Crystal & Functional & Remark & Result \\
\hline
tetragonal AlInAs2 (100) [zincblende (110)]/cubic CdS (110) junction & r²SCAN+rVV10 with dielectric-dependent hybrid r²SCAN band edges & not checked against measurements & valence offset (film less substrate) 1.60 eV; conduction offset (film less substrate) 0.59 eV \\
Mo3Si on diamond(001) & r2SCAN & - & interface energy 4.46 J/m² \\
Ge/Si1−xGex (x = 0.28125), strained to Si0.25Ge0.75 (001) & HSE06 + spin-orbit coupling & - & electron barrier from the first layer into the second -0.499 eV; hole barrier from the first layer into the second 0.520 eV; calculated first layer's gap 0.704 eV; calculated second layer's gap 0.725 eV \\
cubic ScAl3 (100)/orthorhombic Mg2SiO4 (101) interface & r²SCAN+rVV10 & - & shortest distance across 2.13 Å; interface dipole 2.04 eV \\
Li(110) on CaO(001) (rock salt structure) & r²SCAN+rVV10 with HSE06 band edges & - & electron barrier 1.46 eV \\
Pnma BaCu2Se2(100) on Pm-3m KMgH3(110) & r²SCAN+rVV10 with HSE06 band edges & - & valence offset (film less substrate) 2.61 eV; conduction offset (film less substrate) 0.68 eV \\
scheelite-type ZrGeO4 (001)/trirutile MgSb2O6 (100) junction & r²SCAN+rVV10 with HSE06 band edges & - & valence offset (film less substrate) 0.28 eV; conduction offset (film less substrate) 2.83 eV \\
Fm-3m Au(110) on P42/mnm Bi2MgO6(110) & r²SCAN+rVV10 with HSE06 band edges & this method failed a lab check: a barrier's change between two metals on one substrate & electron barrier -0.87 eV; hole barrier 1.93 eV \\